{"compound": "SrMnAsF", "space_group": "P4/nmm, #129", "method": "HSE06 with independent particles", "electronic permittivity by independent particles on HSE06's bands": 6.34, "absorption coefficient at 248 nm on HSE06's bands [per μm]": 67.74}
{"compound": "NiGeO4", "space_group": "I4_1md, #109", "system": "temperature: 300", "method": "Boltzmann equation in the hybrid HSE06", "remark": "metallic, and in good metals electrons carry most of the heat; the lattice part leaves out scattering by electrons, so may be too high", "mean lattice thermal conductivity in HSE06 at 300 K [W/(m K)]": 35.79, "lattice thermal conductivity in its worst direction at 300 K by the Boltzmann equation in HSE06 [W/(m K)]": 29.49, "ratio of the best direction's lattice thermal conductivity to the worst's at 300 K by the Boltzmann equation in HSE06": 1.64, "mean width of the phonons, as a share of their frequency, at 300 K by the Boltzmann equation in HSE06 [%]": 0.63, "share of the lattice thermal conductivity that is tunnelling between modes at 300 K by the Boltzmann equation in HSE06 [%]": 1.40}